NaSr3Be3B3O9F4 in R3m, neutral F interstitial, 46-atom cell, from the pure elements; DFT-PBEsol; ΔEf: -0.61 eV
As₃Sc₄Se in Pm3̄m, neutral oxygen interstitial (Oᵢ), relative to the pure elements, supercell of 32 atoms; BEEF-vdW (remark: doubtful: it includes the strain energy of another functional's geometry); ΔEf: -2.03 eV
AgCuMg₃Y₃Zn in P6̄, neutral antisite copper on the magnesium sublattice (Cu_Mg), relative to the pure elements, supercell of 27 atoms; DFT-r2SCAN; ΔEf: 0.47 eV
In₈SSe₄Te₃ in P3m1, neutral indium vacancy (V_In) (site 4 of 8), relative to the pure elements, supercell of 48 atoms; DFT (LDA) (remark: doubtful: it includes the strain energy of another functional's geometry); ΔEf: 2.88 eV
Al₄AuLa₂Pt₃ in P4̄m2, neutral native lanthanum interstitial (Laᵢ), relative to the pure elements, supercell of 40 atoms; DFT-PBEsol; ΔEf: 1.77 eV
Al₅CoNi₂Ru₂ in P4mm, neutral nickel vacancy (V_Ni) (14-fold site), relative to the pure elements, supercell of 40 atoms; DFT-HSE06 (remark: doubtful: it includes the strain energy of another functional's geometry); ΔEf: 1.79 eV
ordered Ga₀.₆₂₅Al₀.₃₇₅Sb in Amm2, neutral antisite gallium on the antimony sublattice (Ga_Sb) (site 3 of 5), relative to the pure elements, supercell of 32 atoms; DFT-PBEsol; ΔEf: 1.56 eV
Si₃Y₅ in I4/mcm, neutral silicon vacancy (V_Si) (10-fold site), 32-atom supercell, Y-rich conditions; DFT-r2SCAN; ΔEf: 1.51 eV
MgZn2S3 in Cmc21, neutral Zn vacancy, 48-atom cell, from the pure elements; MS1 (remark: doubtful: it includes the strain energy of another functional's geometry); ΔEf: 4.61 eV
Al₃As₃In₄P₄ in P1, neutral antisite phosphorus on the indium sublattice (P_In) (site 4 of 4), relative to the pure elements, supercell of 28 atoms; DFT-HSE06; ΔEf: 2.73 eV
AlSiY in P31m, neutral antisite silicon on the aluminum sublattice (Si_Al), relative to the pure elements, supercell of 54 atoms; DFT (LDA) (remark: doubtful: it includes the strain energy of another functional's geometry); ΔEf: 0.53 eV
AuCMn₂ in P6₃/mmc, neutral gold vacancy (V_Au), relative to the pure elements, supercell of 32 atoms; DFT-HSE06 (remark: doubtful: it includes the strain energy of another functional's geometry); ΔEf: 1.16 eV